{"formula": "second transition state in the aqueous cleavage of the In-O bond of In(OH)2(H2O)-OSn(OH)3 (a cluster model of an oxide of In, Ga, Zn or Sn, such as IGZO or ITO) by HF2⁻", "case": "3 further explicit waters, etchant at 1 mol/L, a path on which the metal first binds the new group; at this point: In-F forms and In-O breaks", "xc": "B3LYP-D4/C-PCM", "In-O distance (bond to the leaving group) [Å]": 2.122, "magnitude of the imaginary frequency [cm-1]": 129, "In-F distance (forming bond) [Å]": 2.566, "angle between the forming bond and the bond to the leaving group [degrees]": 87}